scalar-relativistic r2SCAN predicts that the isolated neutral Ca–Sn diatomic system (lowest electronic state found, positive if the Sn end is positive) has an electric dipole moment at an internuclear distance of 2 Å of -3.69 D, an electric dipole moment at an internuclear distance of 2.2 Å of -5.24 D, an electric dipole moment at an internuclear distance of 2.4 Å of -2.91 D and an electric dipole moment at an internuclear distance of 2.6 Å of -3.45 D.

optB88-vdW//rev-vdW-DF2 gives the reaction Ni(CH2CHCH2)* → Ni* + CH2CHCH2* on Ni/Si-terminated NiSi(111) (remark: the same calculation in rev-vdW-DF2 missed its lab check; the saddle has no imaginary mode on a rigid slab) an ETS − EIS, with the adsorbed reactant as initial state of 0.96 eV.

rev-vdW-DF2 gives the reaction H2O* + Cl* → HCl* + OH* on the Cu(111) surface a stretched O-H bond length in the TS geometry (bond breaking) of 2.22 angstrom, a transition-state H–Cl distance for the bond being formed of 1.31 angstrom, a modulus of the imaginary harmonic frequency of the transition structure on a rigid slab of 199 1/cm, a net QTAIM charge on the adsorbate in the transition state of -0.63 e and a change in forward activation energy on including zero-point energy of -0.12 eV.

DFT (r2SCAN) gives Mg_Zr in a stack of (010)-oriented m-ZrO2 between (001)-oriented TiN electrodes with an O excess of 5.5 nm⁻² (3.2 Å from the electrode's outer plane at interface 1, in the monoclinic ZrO2, at a site bonded to 7 O, 9.2×10¹³ per cm²) (remark: one site in one model; not checked against measurements) a formation energy at the electrode's Fermi level (against hcp Mg and hcp Zr) of 2.29 eV.

DFT (r2SCAN) gives an O atom (bonded to 3 In and 1 Zn; 2.43 Å from the defect) at an O vacancy holding one H (charge +1; as H on metal; the missing O was bonded to 3 In and 1 Zn; nearest metals In at 2.0 Å, In at 2.3 Å, In at 2.5 Å, Zn at 2.6 Å and Zn at 2.6 Å) in amorphous indium zinc oxide with an atomic In:Zn ratio of 1:1 (remark: such values missed their lab check; a learned potential made the glass) a ¹⁷O QCC (C_Q) of -2.64 MHz and a quadrupolar asymmetry parameter ηQ of 0.67.

RPBE//r2SCAN+rVV10 gives the reaction SiMe2(tBu)(NMe2) → SiMe2(tBu)* + NMe2* (SiMe2(tBu)(NMe2) = (tert-butyl)(dimethylamino)dimethylsilane) on pristine (100) surface of TiN (1.16 nm² cell) (remark: r2SCAN+rVV10 missed its lab check on barriers) an activation barrier from the adsorbed state of 1.76 eV and an apparent activation energy relative to the separated reactants of 2.57 eV.

PBEsol on r2SCAN geometries gives an interstitial Ni impurity in hydrogenated silicon nitride dielectric (amorphous SiN:H, [H] = 20 at.%) (charge +1, Fermi level at mid-gap, mean over cells' lowest sites) (remark: not checked against measurements; the glass is a bond-switching model) an incorporation energy with respect to bulk Ni of 1.82 eV and a dissolution energy with respect to a free Ni atom of -3.64 eV.

HSE06 on r2SCAN geometries predicts that an O atom (bonded to 1 In, 1 Ga and 1 Zn; 3.01 Å from the defect) at interstitial H (charge -1; as H on metal; nearest metals Ga at 1.6 Å, In at 2.7 Å, Zn at 2.8 Å, In at 3.1 Å and Ga at 3.5 Å) in amorphous InGaZnO_x (In/Ga/Zn molar ratio 2/2/1) (remark: such values missed their lab check; a learned potential made the glass; usually not the lowest form at this charge; includes a lasting rearrangement of the glass) has a ¹⁷O QCC (C_Q) of 5.43 MHz.

DFT (r2SCAN) gives the H interstitial at the interface of coherently strained Si0.75Ge0.25 on Si(001) (4.1 Å into the Si0.75Ge0.25 from interface 1, bonded to 1 Ge + 1 Si at charge +1, bonded to 1 Si at charge -1) (remark: one site in one model; the same calculation in HSE06 missed its lab check) an effective electron correlation energy, U_eff, of the defect in charge state 0 of -0.25 eV.

DFT (r2SCAN) predicts that Ca substituting for W at the unstable stacking fault for 1/2[11-1] slip on (112) in W (Im-3m) has a Bader charge of Ca at the site nearest the fault plane of 1.10 e, a d_min(Ca–X) at the site nearest the fault plane, X = any neighboring atom of 2.784 angstrom, a Bader charge on Ca in the bulk-like region far from the fault of 1.06 e, a Ca nearest-neighbour distance far from the fault plane of 2.81 angstrom and a relaxation volume far from the fault of 5.0 Å^3.

r2SCAN-D4//ωB97X-D3(BJ) predicts that the gas-phase ion-pair formation e⁻ + BH2(NEt2) → BH(NEt2)⁺ + H⁻ + e⁻ (remark: not checked against measurements) has a thermochemical threshold Eth(0 K) of 9.80 eV.

ωB97X-D3(BJ) predicts that gaseous ZnH(NMe2)⁺ (doublet, cation of: (dimethylamido)hydridozinc) has a q_Hirshfeld(Zn) of 0.63 e, a Hirshfeld charge on the terminal H atom bonded to the central Zn of -0.08 e, a Hirshfeld partial charge of the N(CH3)2 ligand of 0.45 e, a Hirshfeld spin on Zn of 0.04, a Hirshfeld ρs of the terminal H at the central Zn of -0.01 and a Hirshfeld spin density on the NMe2 ligand of 0.97.

r2SCAN on r2SCAN+rVV10 geometries predicts that an S atom (in CH3O3S; bonded to 3 O and C) of the adsorbed product of the step OH* + MeSO3H → O3SMe* + H2O on hydroxylated hexagonal La2O3(0001), with 10.0 OH per nm² (coverage 0.83 per nm²) (remark: one of several forms of this termination; the surface is metastable, as it has a lower form; the product may have lower forms) has a ground-state QTAIM charge of S of 3.25 e.

HSE06 ΔSCF on r2SCAN+rVV10 geometries gives a surface Si atom (bonded to F and 2 Si, and to N of the adsorbate; 1.4 Å below the adsorbate-free surface's top heavy atom) beside reacted pyridine (inserted into a surface Si-Si bond) on fluorine-passivated Si(100)-2×1 surface with a single F on every dimer atom (coverage 0.85 per nm²) (remark: other products may be lower) a BE(Si 2p3/2) relative to E_vac of the surface prior to adsorption (single-line experimental calibration) of 107.31 eV and a Si 2p3/2 binding energy shift relative to the substrate peak of 1.59 eV.

HSE06 + one-dimensional multiphonon theory predicts that the point defect Si_i in 4H-CSi (net spin 1 μB at charge +1 and 0 μB at charge 0) (remark: a lower state was found; one charge is never the lowest (negative U); other routes probably dominate; such values missed their lab check badly, and real capture can be far faster) has a σn (direct multiphonon, 300 K, q = +1) of 5.7e-18 cm², a σn (direct multiphonon, 150 K, q = +1) of 7.2e-18 cm², a σn (direct multiphonon, 450 K, q = +1) of 7.9e-18 cm², a direct multiphonon rate coefficient for electron capture at T = 300 K into the defect with initial charge q = +1 of 1.1e-10 cm³/s and an activation energy of the electron capture cross-section near 300 K, charge state +1 of 0.01 eV.

HSE06//r2SCAN+rVV10 predicts that the reaction HCl(g) → HCl(surface, split or whole) on a-SiO2 (free OH termination) + 0.7 HCl(ads)/nm² in a rearranged geometry (1.45 nm² cell) (remark: not checked against measurements; a rebuilt layer, which a real surface needn't reach; its edge-sharing tetrahedra may be unusually reactive; one patch of a glass that a learned potential made) has a mean reaction energy between zero coverage and this coverage of -1.35 eV.

r2SCAN ΔSCF gives a W atom (bonded to 1 O at 2.05 Å and 10 W at 2.64 to 3.14 Å; in the electrode's outer plane) in a stack of monoclinic HfO2(010) sandwiched between W(110) electrodes with 5.6 additional O atoms/nm² (remark: atoms' shifts narrowly missed their lab check; one small model of the interface) a Fermi-level-referenced W 4f7/2 binding energy (calibrated with one measured line) of 30.95 eV and a relative W 4f binding energy (mean line inside the electrode set to zero) of -0.15 eV.

HSE06 (partly with r2SCAN force constants) + T-matrix and Boltzmann transport predicts that a vacant O lattice site in GaInO4Zn (R3m) (ordered model, (1 Ga + 3 Zn)-coordinated O site, neutral, 1e20 defects/cm³, averaged over directions) (remark: the same calculation in r2SCAN missed its lab check; the real, disordered material conducts heat much less well; a lower structure may have been missed; this charge state may not be the stable one) has a lattice contribution to the thermal conductivity at 200 K of 31.1 W/m-K, a lattice contribution to the thermal conductivity at 400 K of 14.6 W/m-K and a lattice contribution to the thermal conductivity at 600 K of 9.70 W/m-K.

r2SCAN on r2SCAN+rVV10 geometries predicts that an O atom (bonded to C and Pd; one of 4 alike) of gaseous bis(acetylacetonato)palladium (Pd(acac)2) (isolated molecule) has a ground-state QTAIM charge of O of -1.10 e and a net Bader charge of the core-ionized oxygen atom, core-hole charge included of -0.68 e.

HSE06 + transition-state theory with a kT/h prefactor predicts that host Ga-O bond close to the interface of an amorphous HfO2 film on amorphous InGaZn4O7 (2.1 Å into the amorphous InGaZn4O7 from interface 1, total charge 0, reaction: Ga-O + H2 → Ga-H + H-O) (remark: one path at one site in one model; not checked against measurements) has a log10 of the zero-point-energy-corrected forward reaction frequency in Hz (s⁻¹) at 125 °C of 10.2 and a log10 of the zero-point-energy-corrected forward reaction frequency in Hz (s⁻¹) at 400 °C of 11.5.

HSE06 + Boltzmann transport with a constant mean free path gives AsCuSiZr (P4/nmm) (r2SCAN structure) (remark: the same calculation in r2SCAN missed its lab check; so anisotropic that a polycrystal's value can lie far from the mean) an apparent carrier concentration from the magnitude of the mean Hall coefficient at 295 K of 0.852 ×10²² cm⁻³ and a carrier Hall mobility normalised to a mean free path of 1 nm at 295 K of 2.26 cm² V⁻¹ s⁻¹.

r2SCAN+rVV10 gives Ag2/Pt(111) (lowest form found, unreacted with the surface) (remark: this method missed its lab check; the program warned about an electronic state) an energy gain per atom on clustering of isolated adatoms (positive if clustering is favorable) of 0.02 eV, an E_(N−1) + E1 − EN (adsorbed clusters and isolated adatom) of 0.04 eV, an excess energy per atom relative to the bulk metal of 0.09 eV and a per-atom atomization energy of the supported cluster, to free atoms and the bare surface of 3.08 eV.

hybrid DFT (HSE06) gives an O vacancy with added H near the interface of amorphous Al2O3 on amorphous InGa3Zn2O8 (4.9 Å into the amorphous InGa3Zn2O8 from interface 1) (remark: one site in one model; a lower structure may be missing; the passivant doesn't stay bonded at the defect; includes a wider rearrangement of the stack; its depth differs with its charge; not checked against measurements) an energy change on passivation, atoms exchanged with H2 molecules, Fermi level at midgap of amorphous InGa3Zn2O8 (negative if exothermic) of -1.92 eV.

ωB97M-V//PBE0-D3(BJ) gives the gas-phase reaction Co(iPrCp)2 → Co(iPrCp) + iPrCp (remark: not checked against measurements; a ground state's spin is unsure) a BDE at 298 K of 356.4 kJ/mol, a Gibbs free energy of reaction at 298 K and 1 bar of 287 kJ/mol, a Gibbs free energy of reaction at 500 K and 1 bar of 239 kJ/mol and a Gibbs free energy of reaction at 700 K and 1 bar of 192 kJ/mol.

CCSD(T)//ωB97X-D3(BJ) gives the gas-phase dissociative ionization e⁻ + SiCl2(NEtMe) → SiCl2 + NEtMe⁺ (rearranged) + 2 e⁻ (remark: not checked against measurements) a thermochemical threshold Eth(0 K) of 7.50 eV.

BEEF-vdW on rescaled rev-vdW-DF2 geometries predicts that the I_Si defect 0.6 Å beneath the Ni-terminated (100) surface of δ-Ni2Si (axes b < a < c, I relaxes off the site) (remark: the same calculation in rev-vdW-DF2 missed its lab check on pure metals; reference state: a host atom moved far off its site) has a segregation energy ΔE_seg referenced to a like site 3.5 Å beneath the surface (negative values favour this site) of -3.88 eV.

optB88-vdW//rev-vdW-DF2 gives the reaction SiH2I2* → SiH2I* + I* on Si-terminated PtSi(011) (axes b < a < c) precovered with 3.8 CH2CHCH2 per nm² (1.58 nm² cell) (remark: the same calculation in rev-vdW-DF2 missed its lab check on clean surfaces' barriers; the barrier may be too high, as the path starts above the reactants' lowest state; it binds differently on the clean surface) a TS energy shift, covered minus clean surface, gas-referenced of 0.66 eV.

optB88-vdW//rev-vdW-DF2 gives CH2C(CH)CH2 adsorbed on the Mo/N-terminated (001) surface of β-Mo2N (remark: the same calculation in rev-vdW-DF2 missed its lab check; the program warned about an electronic state) a ΔE_form (ref. CH4(g) and H2(g)) of 2.33 eV.

rev-vdW-DF2//r2SCAN+rVV10 predicts that the reaction Al* + F* + Hacac(g) → Al(acac)* + HF(g) at a top Al atom (originally bonded to 5 F) on alpha-AlF3 (01-12), 5-fold coordinated site (1.92 nm² cell) (remark: not checked against measurements) has a ligand uptake energy (negative = exothermic) of -1.02 eV.

rev-vdW-DF2//r2SCAN+rVV10 gives the etch step *Ir + *Br → IrBr(g) (the Ir is an adatom, and takes Br from the terrace) on Ir(111) with 1.0×10¹⁴ Br/cm² on its terrace (1.02 nm² cell) (remark: not checked against measurements; its electronic state is in doubt) an activation energy Ea of 0.10 eV and a reverse reaction barrier with the products still adsorbed of 0.47 eV.

DD-r2SCAN predicts that the point defect Sn_Al in wurtzite AlN (net spin 1 μB at charge 0 and 0 μB at charge -1) (remark: one charge is never the lowest (negative U)) has an acceptor ionization energy (0/-) of 4.93 eV and an Ec − ε(0/-) of 1.72 eV.

r2SCAN+rVV10 predicts that tetragonal HfO2 (P42/nmc) whose O sites are 3.12% vacant, uncompensated (stress-free, Hf32O62 cell) has a Bader charge of Hf (average) of 2.66 e and a Bader charge of O (average) of -1.37 e.